Calculated properties

Formula, Symmetry, System, Functional, Remark, Result
ordered Hf0.25Zr0.75N, "P4/mmm, tetragonal", -, rSCAN, -, mean density of states in a window of roughly ±0.2 eV centred on EF 0.300 states/eV per atom
ordered AgAsS1.5Te1.5, "Cm, monoclinic", "biaxially strained by +1% in the (001) plane, cell otherwise fixed", PBE, -, mean density of states in a window of roughly ±0.2 eV centred on EF 0.344 states/eV per atom; strain energy per atom 0.346 meV per atom; ⟨σ∥⟩ (tension positive) 0.314 GPa
copper lead oxide CuPbO2, -, sheet, PBE, -, mean density of states in a window of roughly ±0.2 eV centred on EF 0.243 states/eV per atom
D022 Al3Ti, "I4/mmm, tetragonal", -, LDA, -, mean density of states in a window of roughly ±0.2 eV centred on EF 0.431 states/eV per atom; ⟨vF⟩ 4.594 10⁵ m/s
LiZrNbAg, Pmm2, +1% biaxial strain in the (100) plane, WC, -, mean density of states in a window of roughly ±0.2 eV centred on EF 0.978 states/eV per atom
vanadium tungsten oxide VWO5, "I4mm, tetragonal", -, LDA, -, mean density of states in a window of roughly ±0.2 eV centred on EF 0.311 states/eV per atom
iron nickel boride FeNiB, "Ima2, orthorhombic", +1.2% uniaxial strain parallel to [010], PBEsol, -, mean density of states in a window of roughly ±0.2 eV centred on EF 0.798 states/eV per atom; spin polarization ratio near the Fermi energy -34.07 %; largest local magnetic moment (spin contribution) 1.841 μB; strain energy per atom 1.217 meV per atom; longitudinal stress in uniaxial tension (+) or compression (−) 3.603 GPa
SrMg intermetallic, "Pm-3m, cubic", -, PBE+D3(BJ), -, mean density of states in a window of roughly ±0.2 eV centred on EF 0.869 states/eV per atom; ⟨vF⟩ 4.707 10⁵ m/s
Co3PtGeSi3, R3, -, PBEsol, -, mean density of states in a window of roughly ±0.2 eV centred on EF 0.458 states/eV per atom
AlCu intermetallic, "P-6m2, hexagonal", constrained to the TiCu lattice, LDA, -, mean density of states in a window of roughly ±0.2 eV centred on EF 0.263 states/eV per atom; ⟨vF⟩ 9.774 10⁵ m/s
TiCoGa5 intermetallic, "P4/mmm, tetragonal", -, r²SCAN, -, mean density of states in a window of roughly ±0.2 eV centred on EF 0.370 states/eV per atom
TaAsCl, -, "sheet, +3.2% uniaxial strain along a shortest lattice vector, other dimensions held", AM05, -, mean density of states in a window of roughly ±0.2 eV centred on EF 0.603 states/eV per atom
molybdenum rhenium selenide MoReSe4, -, sheet, r²SCAN, -, mean density of states in a window of roughly ±0.2 eV centred on EF 0.458 states/eV per atom
scandium bismuth titanium oxide ScBi2TiO6, "R3, rhombohedral", under biaxial strain of -1.5% in the (0001) plane, r²SCAN+rVV10, doubtful, mean density of states in a window of roughly ±0.2 eV centred on EF 0.294 states/eV per atom
bcc Mo, -, -, TPSS, -, mean density of states in a window of roughly ±0.2 eV centred on EF 0.608 states/eV per atom; ⟨vF⟩ 7.862 10⁵ m/s
ordered Mo0.25W0.75, "Fm-3m, cubic", under biaxial strain of -1% in the (001) plane, PBE, "doubtful: the k-mesh, or the interpolation on it, may be too coarse", mean density of states in a window of roughly ±0.2 eV centred on EF 0.505 states/eV per atom; ⟨vF⟩ 5.397 10⁵ m/s
MnFeCo3Ni3 intermetallic, "R-3m, rhombohedral", under biaxial strain of +1.6% in the (0001) plane, PBEsol, -, mean density of states in a window of roughly ±0.2 eV centred on EF 1.197 states/eV per atom; spin polarization ratio near the Fermi energy -20.65 %; largest local magnetic moment (spin contribution) 2.762 μB; ⟨σ∥⟩ (tension positive) 7.032 GPa
SnCdSe2, P4/mmm, -, PBEsol, -, mean density of states in a window of roughly ±0.2 eV centred on EF 0.204 states/eV per atom
titanium vanadium oxide TiVO4, "I-4m2, tetragonal", under biaxial strain of -1% in the (110) plane, LDA, -, mean density of states in a window of roughly ±0.2 eV centred on EF 0.538 states/eV per atom; spin polarization ratio near the Fermi energy 88.01 %; largest local magnetic moment (spin contribution) 0.840 μB
NbTa5 intermetallic, "Cmmm, orthorhombic", -, LDA, -, mean density of states in a window of roughly ±0.2 eV centred on EF 1.306 states/eV per atom
sodium hydride Na2H, "P-3m1, trigonal", -, PBE+D3, -, mean density of states in a window of roughly ±0.2 eV centred on EF 0.175 states/eV per atom; ⟨vF⟩ 7.619 10⁵ m/s
hafnium carbide HfC, "Fm-3m, cubic", constrained to the TaC lattice, SCAN, -, mean density of states in a window of roughly ±0.2 eV centred on EF 0.122 states/eV per atom
tantalum silicide TaSi2, "Fddd, orthorhombic", -, r²SCAN, -, mean density of states in a window of roughly ±0.2 eV centred on EF 0.250 states/eV per atom
NiPt3GeSi3, "Pm, monoclinic", +2% axial strain along [100] at fixed cross-section, RPBE, -, mean density of states in a window of roughly ±0.2 eV centred on EF 0.280 states/eV per atom